Within optB88-vdW//rev-vdW-DF2, IrH(ad) → Ir(ad) + H(ad) on IrSi(011) (Si termination, b < a < c) (remark: the same calculation in rev-vdW-DF2 missed its lab check) is found to have a transition-state energy relative to the adsorbed reactant of 0.69 eV.
The point defect Si_Hf in monoclinic HfO2 [P2_1/c] (charge -1, C1 symmetry, local vibrational mode: the highest of 2, mainly a stretch of O-Si) was studied in r2SCAN meta-GGA (remark: its lab check passed, but had no case like this), where its Δω_harm (²⁸Si→³⁰Si at defect Si) equals -4.0 cm⁻¹ and its harmonic isotopic shift on replacing ¹⁶O with ¹⁸O at a site 1.67 Å from the defect's Si equals -32.7 cm⁻¹.
N2O on clean Pt(111) (non-dissociative adsorption, θ = 0.94 nm⁻²) was studied in vdW-DF2 (remark: the same calculation in r2SCAN+rVV10 missed its lab check; at best metastable, as a reacted form is lower in r2SCAN+rVV10), where its E_ads (negative for stable adsorption) equals -0.19 eV.
V_O + NH near the interface of a-SiO2 on a-InGaZnO4 (model no. 2) (at a depth of 2.3 Å in amorphous InGaZnO4 from interface 1) was studied in HSE06 hybrid DFT (remark: one site in one model; the passivant doesn't stay bonded at the defect; this method missed its lab check), where its 14N isotropic hyperfine interaction at the main spin-bearing atom, charge state +1 equals 31.2 MHz.
Within transition-state theory on ωB97M-V//r2SCAN+rVV10 with a CCSD(T) cluster correction, the etch step (*Si)2(*SiH)SiF + HF(g) + HF(g) → (*Si)(*SiH)SiF2 + *SiH + HF(g) (HF breaking the Si-Si back bond, with a second HF as the proton's relay) on Si(100)-(2×1):H with one H on each dimer atom (1.18 nm^2 surface supercell) (remark: r2SCAN+rVV10 missed its lab check on barriers) is found to have a log10(k/s⁻¹) from the adsorbed state at 25 °C of -13.3, a log10(k/s⁻¹) from the adsorbed state at 250 °C of -2.4 and a log10(k/s⁻¹) from the adsorbed state at 600 °C of 3.4.
Within B2GP-PLYP-D3(BJ)//ωB97X-D3(BJ), the PbF3 + F⁻ channel of DEA to gaseous PbF4 (remark: not checked against measurements) is found to have a thermodynamic threshold (T = 0 K) of -0.39 eV.
Within LC-ωPBE-D3(BJ)/SMD//B3LYP-D4, the scission by aqueous OH⁻ of the Nb–N bond in a NbO(OH)2-NHNbO(OH)2 cluster modeling the oxidized surface of niobium nitride (hydrolysis reaction, 3 additional explicit waters, etchant concentration 1 mol/L) (remark: this method missed its lab check; the change with temperature is unreliable; the metal has fewer neighbors than in many solids, so may react far more easily than its film; the metal may hold too few waters; ωB97M-V's barriers on metals are below measured ones; forms with a further bridge, which can be much lower, were left out) is found to have a log₁₀(k_TST/s⁻¹) per bond (80 °C, [etchant] = 1 M) of 4.5.
Within DFT (PBEsol), polar orthorhombic (Pca21) HfO2 with In on 3.12% of the cation sites and Ta on 3.12% of the cation sites (stress-free, one quasi-random Hf30InTaO64 cell, uniform polarization reversal with the polar and spacer layers swapping roles) (remark: not checked against measurements) is found to have a ferroelectric switching barrier of 79.6 meV per formula unit, an end-point energy difference of the switching path (final minus initial) at fixed dopant arrangement of -0.3 meV per formula unit and a Psp (half the switching charge along c) of 54.2 μC/cm².
Within HISS, an O vacancy occupied by a single H atom in a-Ga2O3 (remark: a learned potential made the glass; not checked against measurements) is found to have a σ_sites of the minimum single-hop barrier for H moving from a metal to a hydroxyl, q = +1 of 0.39 eV and a standard deviation over sites of the lowest single-hop migration barrier for H moving between metal atoms, charge state +1 of 0.64 eV.
the gas-phase reaction Ga(CH2SiMe3)Cl2 → GaCl2 + CH2SiMe3 was studied in PBE0-D3(BJ) (remark: not checked against measurements), where its bond strength as the dissociation enthalpy at T = 298 K equals 313.6 kJ mol⁻¹ and its reaction entropy at 298 K and 1 bar equals 187 J/(mol K).
Within ωB97X-D3(BJ), gaseous Mo(NtBu)(OH)⁻ (triplet, anion of: (tert-butylimido)(hydroxo)molybdenum) is found to have a molybdenum–nitrogen distance of 1.745 Å, a molybdenum–oxygen distance of 1.955 Å and a N–Mo–O angle of 164 degrees.
Within RPBE, Mg at the coincidence interface of Mo(110) with O-terminated α-quartz SiO2(0001) (one solute atom per 1.19 nm², matched at 17:6 surface cells, rotated by 4.7°, SiO2 strained by -0.9% and -4.3%) (remark: the same calculation in r2SCAN missed its lab check; an idealized interface, with no sites tried inside the SiO2; the partner has distorted; the conductor would break within itself first; the fracture surfaces are metastable; the bare oxygen-rich face may have a lower form) is found to have a change in Griffith work of interfacial separation per solute atom (Rice-Wang, negative if embrittling), solute on the molybdenum fracture surface of -0.94 eV.
Within transition-state theory on ωB97M-V//r2SCAN+rVV10, the reaction WF5* + H2 → WHF4* + HF on SiOCH modeled as methylated amorphous SiO2 with 2.8 Si-CH3 and 1.4 OH groups per nm², following O-H* + WF6 → O-WF5* + HF (1.45 nm² surface unit cell, gas-phase pressure of 10 Pa) (remark: not checked against measurements; one patch of a glass that a learned potential made; the slab may have a lower form) is found to have a kB T² d ln k/dT for the reaction from the adsorbed state at 250 °C of 1.84 eV, a log10 of the surface reaction rate constant relative to the adsorbed state, k in s⁻¹, T = 250 °C of -8.3, a common logarithm of the rate coefficient for the reverse process (per second) at 250 °C of 7.0 and a base-10 logarithm of the reactive sticking coefficient, 250 °C of -20.6.
Within HSE06 hybrid DFT, the point defect Li_i in ZrHfO4 [P-1] (alloy with an ordered atomic arrangement) is found to have a Li–O nearest-neighbour bond length for charge +1 of 1.82 Å and a Li–O nearest-neighbour bond length for charge 0 of 1.84 Å.
A Zn atom (bonded to 5 O at 1.97 to 2.20 Å) (the higher in coupling of 2 such) in amorphous InGaZnO4 (defect-free, quenched sample 7) was studied in HSE06 on r2SCAN geometries (remark: such values missed their lab check; a learned potential made the glass), where its ⁶⁷Zn quadrupolar coupling constant C_Q equals 24.8 MHz.
An In atom (bonded to 5 O at 2.05 to 2.25 Å) in amorphous oxide with a metal composition of In:Ga:Zn = 4:2:3 (non-defective cell, melt-quench realization 1) was studied in HSE06 on r2SCAN geometries (remark: such values missed their lab check, which had only other elements; a learned potential made the glass), where its C_Q(¹¹⁵In) equals -230 MHz.
Within ωB97M-V/SMD//B3LYP-D4 with no outer waters, the AsO2(HO2)2(OH)²⁻ ion in water solution (trigonal bipyramidal, singlet, ligand bound by 2 O, protonated at O ×2; ligand, in any protonation state: peroxide) is found to have an As charge in Knizia's intrinsic atomic orbital scheme of 2.04 e, an avg. IAO charge on a bound HO2 ligand of -0.70 e, a ⟨q_IAO(O_oxo)⟩ of -1.09 e, a net IAO charge on coordinated hydroxide of -0.47 e and a q_IAO(most positive H) of 0.405 e.
the dissociation of adsorbed CH3N(CH3)CH2C(CH3)(O)O into adsorbed CH3N(CH3)CH2C(CH3)O and O on Cu(111) was studied in rev-vdW-DF2, where its carbon-oxygen distance in the activated complex (bond being broken) equals 1.98 Å, its modulus of the imaginary harmonic frequency of the transition structure on a rigid slab equals 222 cm⁻¹, its q_Bader(ads) at the TS equals -1.04 e and its ΔE_ZPE‡ for the forward reaction equals -0.04 eV.
Within r2SCAN meta-GGA, monolayer GeSe in the SnS structure (at +4% strain along the armchair axis with the other axis held, in a form with no polar shift, on the polar form's lattice) (remark: not checked against measurements) is found to have an E − E_polar of 975.75 meV per 4-atom cell.
the gas-phase reaction SiCl4(OH2) → SiCl4 + H2O was studied in ωB97M(2)//PBE0-D3(BJ) (remark: not checked against measurements; a ligand is only loosely held), where its bond strength as the dissociation enthalpy at T = 298 K equals 2.8 kJ mol⁻¹.
Within RPBE//rev-vdW-DF2, CH3CH(CH3)NC(CH3)(O)NCH(CH3)CH3 adsorbed on Co(0001) (remark: the same calculation in rev-vdW-DF2 missed its lab check) is found to have a formation energy (gas-phase reference states: CH4, NH3, H2O, H2) of 10.90 eV.
A Ga atom (bonded to 4 O; 3.37 Å from the defect) at interstitial H (charge +1; as a hydroxyl; nearest metals Ga at 2.5 Å, Zn at 2.6 Å, Zn at 2.6 Å, Ga at 2.7 Å and In at 2.7 Å) in amorphous oxide with a metal composition of In:Ga:Zn = 1:1:2 was studied in HSE06 on r2SCAN geometries (remark: such values missed their lab check; a learned potential made the glass), where its ⁷¹Ga C_Q equals 7.9 MHz.
Within PBE0-D3(BJ)//ωB97X-D3(BJ), gaseous InF3(NHMe2) (name: (dimethylamine)trifluoroindium) (remark: not checked against measurements) is found to have an ionization energy without geometry relaxation of 11.33 eV, a first adiabatic ionization energy (cation fragmented but still loosely held together) of 9.01 eV, an adiabatic EA of 1.22 eV and a first VDE of the corresponding monoanion of 2.50 eV.
Within PBE0-D3(BJ)/SMD//B3LYP-D4, the aqueous HF + Sn(OH)2(CH3)(OSn(OH)3) reaction that gives Sn(OH)3(CH3) + SnF(OH)3 (purely implicit solvation in pure water, undissociated molecules at 1 M) (remark: checked against only a few measurements; the continuum hydrates HF too weakly) is found to have a change in Gibbs energy on reaction at 25 °C of -28.5 kJ mol⁻¹.